With DFT-HSE06, we obtain for C interstitial near the interface of SiO2 on both c-plane faces of 4H-SiC (model no. 3) (4.8 Å from interface 1 on the amorphous SiO2 side, Si face (0001) of 4H-SiC, q = +2: 1 O + 1 Si bonds, q = -2: 1 O + 2 Si bonds) (remark: one site in one model; its depth differs with its charge; this method missed its lab check) a Fermi-contact term A_iso for O-17, atom of highest spin density, q = +1 of -30.2 MHz.
With DFT-HSE06, we obtain for Al on Ga's site with added H near the interface of amorphous SiO2 on β-Ga2O3(-201) (2.5 Å into β-Ga2O3 from interface 1) (remark: one site in one model; its depth differs with its charge; this method missed its lab check) a Fermi-contact term A_iso for O-17, atom of highest spin density, q = +2 of -45.8 MHz.
With DFT-HSE06, we obtain for interstitial oxygen near the interface between amorphous SiO2 and the underlying amorphous InGaZnO4 (depth of 1.8 Å in amorphous SiO2 from interface 1, 2 Si neighbor(s) in charge state +2, 2 Si neighbor(s) in charge state -2) (remark: one site in one model; this method missed its lab check) a Fermi-contact term A_iso for O-17, atom of highest spin density, q = -1 of -53.4 MHz.
Calculations on interstitial oxygen near the interface between amorphous Al2O3 and the underlying amorphous SiO2 (0.3 Å into the amorphous SiO2 from interface 2, bonded to 1 Al + 1 O + 1 Si at charge 0, bonded to 3 Al at charge -2) with DFT-HSE06 (remark: one site in one model; its depth differs with its charge; this method missed its lab check) yield a Fermi-contact term A_iso for O-17, atom of highest spin density, q = -1 of -48.2 MHz.